CrHf8 in #139, in the Nb8Cr lattice
functional: DFT-PBEsol
mean density of states in a window of roughly ±0.2 eV centred on E_F: 1.314 states/eV per atom

Ag2La4MgZn in #166, in the MgSc4Ag2Zn lattice
functional: DFT-PBEsol
mean density of states in a window of roughly ±0.2 eV centred on E_F: 0.817 states/eV per atom
elastic constant C11: 210.9 GPa
elastic constant C12: 143.0 GPa
elastic constant C13: 102.6 GPa
elastic constant C33: 237.2 GPa
elastic constant C44: 12.46 GPa

AsGeS3 in #12, in the SiAsS3 lattice
functional: r2SCAN+rVV10
remark: doubtful
extinction coefficient at 589 nm: 0.187

C7H4BrNS in #4, pressure: 4.5 GPa
functional: PET-OMat-S+D3(BJ) (machine-learned potential)
volume per atom: 10 Å³/atom

As2B4InP3 in #160
functional: rev-vdW-DF2
power reflection coefficient at 589 nm: 30.37 %
n(589 nm): 2.674
extinction coefficient at 589 nm: 1.365
n(193 nm): 2.160
extinction coefficient at 193 nm: 2.738

ordered Sn1.25Si0.75Pb in #156, pressure: 1 GPa
functional: DFT (r2SCAN)
ΔV/V_0: -2.202 %

Fe7Pt in #139
functional: SevenNet-0 (machine-learned potential)
elastic constant C44: 74.13 GPa
polycrystalline Poisson's ratio ν (Hill average): 0.415
v_L (polycrystal): 5.099 km/s
transverse sound velocity v_t of the polycrystalline aggregate: 1.942 km/s
Debye temperature Θ_D from the average sound velocity: 282.9 K

C40 CrSi2, ε_biax = +1.5% in the (0001) plane
functional: WC
calculated direct band gap: 0.443 eV
expt.: unstrained CrSi2 (P6222): smallest direct gap 0.67 eV (optical absorption)

CdPb2S5Sn2 in #166, +1% biaxial strain in (0001), no Poisson relaxation
functional: PET-OMat-S (machine-learned potential)
strain energy E_s: 1.847 meV per atom
average in-plane normal stress (+ tensile, − compressive): 1.164 GPa

NbSe5V in #129
functional: DFT-PBEsol
formation energy per atom: -0.3 eV/atom

MnO6ReSr2 in #225, pressure: 8 GPa
functional: DFT-PBEsol
remark: doubtful
magnetization M: 0.1 Bohr magnetons per atom
expt.: MnO6ReSr2 (double perovskite, P21/c) at ambient pressure: saturation moment per atom 0.28 μB (4.2 K, at 5 T)

AuNi2 in #164
functional: PET-OMat-S (machine-learned potential)
Hill-averaged shear modulus G_H: 50.34 GPa
modulus of elasticity (Hill average): 137.4 GPa
elastic constant C11: 247.3 GPa
elastic constant C12: 151.8 GPa
elastic constant C13: 116.4 GPa
elastic constant C33: 257.0 GPa

F2OV in #44, UUDD spin arrangement
functional: rev-vdW-DF2
average distance from each atom to its closest neighbor: 1.801 Å

Co3CrTe4 in #215
functional: MGGAC
magnetization M: 0.9 Bohr magnetons per atom

Al2Ta3Zr in #42
functional: DFT-PBEsol
mean density of states in a window of roughly ±0.2 eV centred on E_F: 0.489 states/eV per atom

Heusler Co2FeSi
functional: DFT-PBEsol
calculated bandgap: 0.0 eV

RhCo2Ni8 in C2/m, -0.8% biaxial strain in the (010) plane
functional: DFT-PBEsol
magnetization M: 0.8 Bohr magnetons per atom

SeTe in #1
functional: PET-OMAD-S (machine-learned potential)
formation energy per atom: 0.0 eV/atom

Ag4Au5Zn in P2/m, +0.5% uniaxial strain along [100]
functional: DFT (r2SCAN)
lattice constant a: 7.184 Å
lattice parameter b: 2.892 Å
lattice parameter c: 8.441 Å
ρ: 14.39 g/cc
average distance from each atom to its closest neighbor: 2.797 Å
shortest Ag nearest-neighbour distance: 2.855 Å

MnNi4 in #87
functional: DFT (LDA)
remark: doubtful
transverse sound velocity v_t of the polycrystalline aggregate: 3.516 km/s
Debye temperature Θ_D from the average sound velocity: 541.2 K

ReCl6 in P-31m, -2% biaxial strain in the (0001) plane
functional: r2SCAN+rVV10
calculated bandgap: 0.0 eV

PtTi8 in #139
functional: DFT-PBEsol
volume per atom: 16 Å³/atom

MnPd9Ta2 in #139, uniaxial [100] strain of +1.2%
functional: DFT-PBEsol
remark: not the ground state
calculated bandgap: 0.0 eV

SSb in #164, ε_biax = -0.5% in the (0001) plane
functional: vdW-DF3-opt2
calculated bandgap: 0.0 eV

Hf3Se4Te2 in #12
functional: HSEsol
calculated direct band gap: 0.726 eV

N2PbSiV4 in #10
functional: DFT (r2SCAN)
volume per atom: 13 Å³/atom

C3H12AlN in #160
functional: r2SCAN+D3(BJ)
conduction-band effective mass: 1.65 m0

Mo4CrMn3 in P4/mmm, +2% biaxial strain in the (001) plane
functional: DFT (r2SCAN)
remark: doubtful
strain along the (001) plane normal: -2.313 %

C28H20N2O2S2 in P21/c, at 0.5 GPa
functional: rVV10
remark: without LO-TO splitting
highest optical phonon frequency at Γ: 3157 cm^-1

HP-clinoenstatite MgO3Si, +2% biaxial strain in (100), no Poisson relaxation
functional: revTPSS
photon energy at which the absorption coefficient reaches 10 μm⁻¹: 6.416 eV
power reflection coefficient at 589 nm: 6.985 %
n(589 nm): 1.718
extinction coefficient at 589 nm: 0.000
n(193 nm): 1.972
extinction coefficient at 193 nm: 0.154
expt.: unstrained MgO3Si (clinoenstatite): refractive index 1.66 (at 589 nm, single listed index)

Ru3PtAl4 in R-3m, -1.5% biaxial strain in the (0001) plane
functional: DFT (r2SCAN)
strain along the (0001) plane normal: 1.123 %

AlInO7Zn4 in #194, [1-100] axis strained by -2.4%, remaining dimensions unchanged
functional: DFT (r2SCAN)
calculated bandgap: 1.8 eV